Relaxed structures from a DFT study of a regular Ga atom (as a self-trapping site) near the interface of amorphous Al2O3 on amorphous InGa3Zn2O8

They can include metastable forms and reference structures, such as a clean host or a free molecule. Learned potentials proposed many of the starting structures, and made any amorphous part.

A periodic cell (Al52Ga30In10O158Zn20), relaxed in r2SCAN:
270
Lattice="11 0 0 0 11 0 0 0 25.3497" pbc="T T T"
Ga 8.347 3.896 0.215
O 7.865 9.382 0.239
O 0.271 9.908 0.289
In 2.487 3.921 0.439
Zn 7.581 0.326 0.723
Zn 3.567 0.71 0.685
O 5.63 7.212 0.789
Ga 5.536 5.229 0.935
Ga 9.584 9.089 0.94
Ga 3.415 7.351 0.991
O 3.683 5.484 1.149
O 5.784 3.189 1.192
O 8.949 5.448 1.162
In 10.976 6.191 1.24
O 1.504 7.733 1.189
O 8.972 2.811 1.589
O 2.984 2.317 1.682
Zn 10.921 2.864 1.708
O 3.302 10.13 1.729
O 0.375 0.987 1.758
Zn 1.457 9.712 1.893
O 6.318 0.355 2.207
O 9.015 10.554 2.153
O 0.792 4.469 2.31
O 9.893 7.802 2.341
Ga 6.085 2.106 2.6
O 3.936 7.847 2.75
O 6.061 5.503 2.757
Zn 8.33 6.439 2.761
O 7.29 8.031 3.077
Ga 10.338 0.363 3.17
Zn 8.703 3.745 3.213
Ga 5.65 7.302 3.194
Ga 3.891 9.891 3.438
Ga 2.869 2.03 3.464
In 7.355 10.03 3.515
O 0.437 9.838 3.618
O 4.7 2.576 3.843
O 1.016 6.743 3.835
O 7.335 2.494 3.914
Zn 4.842 4.61 3.895
Ga 1.304 4.849 4.049
Ga 10.76 8.075 3.967
O 2.912 0.365 4.146
O 10.099 1.885 4.242
O 8.807 5.276 4.277
Zn 2.861 7.141 4.311
O 5.465 9.797 4.386
O 1.788 2.976 4.564
O 3.163 5.216 4.633
O 3.011 8.918 5.021
O 8.781 10.699 4.952
O 5.215 7.224 5.068
Ga 8.422 1.56 5.152
Zn 1.666 10.336 5.151
Ga 5.607 2.499 5.506
O 6.037 4.3 5.601
O 10.125 8.031 5.652
Zn 10.829 2.957 5.808
O 0.614 4.773 5.811
Ga 4.681 8.837 5.919
O 6.75 1.153 6.004
In 7.964 5.022 6.198
Zn 4.991 5.904 6.378
O 8.864 2.885 6.457
In 2.568 3.916 6.456
Zn 10.901 6.418 6.646
O 4.157 2.446 6.67
In 9.347 9.646 6.783
O 0.765 10.248 6.8
O 4.634 10.44 6.946
Ga 6.406 10.834 7.241
O 7.284 9.247 7.275
O 1.105 2.546 7.378
O 9.355 5.716 7.489
O 1.55 7.064 7.516
O 6.493 6.066 7.636
O 3.832 5.071 7.675
O 4.392 8.058 7.729
Zn 1.588 0.662 7.787
Ga 1.062 8.741 7.946
O 9.191 0.326 8.157
Ga 4.565 1.935 8.373
In 8.195 2.235 8.428
O 10.279 8.655 8.437
O 6.255 1.174 8.575
Ga 4.001 9.783 8.629
Zn 3.113 6.68 8.663
O 3.307 0.718 8.842
In 6.348 7.874 8.773
Ga 5.595 4.84 8.89
Ga 0.525 2.825 9.14
O 7.275 4.023 9.077
O 2.247 9.434 9.145
Zn 8.935 5.194 9.26
O 9.804 3.28 9.499
O 0.587 0.961 9.563
O 4.631 3.29 9.614
O 5.541 9.692 9.709
O 1.724 4.042 9.832
O 4.908 6.29 9.865
Ga 9.865 0.195 9.955
Ga 9.673 8.003 10.031
O 7.917 7.459 10.073
Zn 6.455 0.303 10.413
O 10.197 6.286 10.431
Zn 2.28 0.167 10.46
O 8.255 1.155 10.466
Ga 3.211 3.358 10.763
O 2.387 6.898 10.766
O 10.121 9.598 10.941
In 0.862 5.418 11.246
O 2.573 1.836 11.533
In 9.138 2.747 11.577
Ga 4.266 6.365 11.637
O 3.098 9.892 11.642
Zn 7.813 6.431 11.766
O 5.513 1.012 11.96
O 10.449 0.964 11.961
O 3.539 4.65 12.036
Ga 2.284 8.319 12.001
O 10.991 3.576 12.1
O 8.198 4.561 12.149
O 5.947 6.827 12.298
Ga 1.054 1.729 12.57
Zn 4.564 10.443 12.612
Ga 10.778 10.157 12.66
O 0.679 8.404 12.978
O 3.543 7.475 13.066
O 8.185 8.003 13.142
O 0.701 5.681 13.327
Ga 6.217 1.894 13.356
O 1.28 10.996 13.448
Ga 6.387 8.108 13.519
O 8.105 2.059 13.582
O 6.002 3.675 13.634
Zn 4.098 4.13 13.768
Al 7.796 4.163 13.82
O 6.049 9.958 13.78
Al 0.102 4.121 13.899
O 1.194 2.721 14.049
O 9.511 10.277 14.04
Al 0.606 7.151 14.285
Al 9.04 8.657 14.549
O 9.456 4.046 14.601
Ga 9.195 0.975 14.799
O 7.351 5.584 14.824
Al 3.618 7.484 14.889
O 5.406 1.404 15.041
O 10.009 7.197 14.989
O 3.257 9.344 15.022
O 4.069 5.655 15.054
O 5.568 7.558 15.111
Al 1.805 10.462 15.065
O 1.96 6.824 15.324
Al 6.206 10.846 15.332
O 3.196 3.404 15.481
Al 5.743 5.74 15.669
Al 1.449 2.477 15.797
O 0.728 4.274 15.828
Al 2.417 5.123 15.849
Al 8.586 6.458 15.819
O 7.833 0.302 15.911
O 10.407 1.88 15.893
O 7.984 8.21 15.893
O 0.589 9.611 15.939
O 2.259 0.918 15.963
Al 4.674 2.671 16.178
Al 9.773 3.569 16.39
O 5.729 4.088 16.519
O 5.557 9.799 16.533
Al 6.396 8.204 16.741
Al 3.876 9.378 16.706
O 8.05 2.811 16.928
O 8.934 5.146 16.955
O 3.975 7.653 16.982
O 6.659 6.364 17.172
Al 7.272 4.343 17.394
Al 7.915 1.157 17.509
O 2.551 5.275 17.594
O 4.264 1.888 17.658
O 1.529 2.557 17.724
Al 0.914 9.572 17.671
O 2.78 10.166 17.689
Al 2.615 0.959 17.914
Al 2.816 6.964 18.141
O 10.308 3.456 18.194
O 1.373 7.924 18.194
O 6.484 0.59 18.336
Al 1.208 4.317 18.385
O 6.827 8.54 18.434
O 10.264 9.112 18.433
O 9.318 0.817 18.516
Al 10.9 1.789 18.547
O 0.864 0.225 18.562
O 0.13 5.707 18.645
Al 7.255 6.852 18.929
Al 9.47 5.043 18.99
Al 10.76 7.454 19.009
O 7.511 4.727 19.097
O 8.987 6.832 19.083
Al 5.088 1.536 19.233
Al 6.368 10.055 19.397
Al 9.459 10.268 19.441
O 3.363 0.912 19.693
O 4.732 9.336 19.679
O 3.474 6.78 19.754
O 5.944 2.896 20.131
O 1.948 4.214 20.073
O 5.975 6.429 20.076
O 0.504 1.918 20.241
O 7.937 10.053 20.257
Al 1.001 0.154 20.476
Al 6.162 4.688 20.529
O 5.707 0.456 20.635
Al 4.92 7.811 20.64
O 2.09 9.722 20.625
O 9.798 4.68 20.708
O 0.193 7.467 20.735
Al 3.765 10.44 20.697
Al 2.972 5.49 20.824
O 10.411 10.451 20.874
Al 1.367 3.005 21.262
O 4.411 4.625 21.412
Al 6.581 1.799 21.48
Al 0.077 5.799 21.569
Al 1.738 8.135 21.556
O 6.27 8.527 21.65
O 1.841 6.232 21.942
O 3.617 8.17 21.89
Al 7.627 9.534 21.924
O 8.265 2.332 21.964
O 7.21 4.882 22.033
Al 8.877 4.176 22.153
O 1.071 0.44 22.285
O 2.756 2.452 22.269
O 0.482 3.978 22.397
O 3.954 10.899 22.505
Al 10.668 10.211 22.635
Al 4.179 3.414 22.687
O 9.135 9.054 22.745
O 9.829 6.012 22.818
O 7.137 0.089 22.856
O 5.663 2.462 22.853
Al 2.544 0.829 23.058
O 0.857 8.847 23.058
Al 6.623 5.787 23.449
Al 8.481 1.353 23.459
O 5.042 6.389 23.507
Al 4.271 7.922 23.482
Al 5.418 10.801 23.546
Al 9.302 7.474 23.569
O 9.989 0.488 23.906
O 9.291 3.726 23.929
Al 0.057 3.977 24.07
O 7.628 7.122 24.061
O 5.439 9.145 24.171
O 4.083 3.506 24.446
O 2.943 8.044 24.639
O 2.131 0.566 24.713
Al 5.732 2.591 24.77
O 6.69 4.592 24.822
Al 1.112 8.406 24.79
O 5.134 0.872 24.91
O 7.548 1.91 24.867
O 0.949 5.181 24.988
O 10.322 7.71 25.008
O 0.539 2.615 25.093
Al 6.643 8.212 25.094
Al 0.426 0.769 25.245
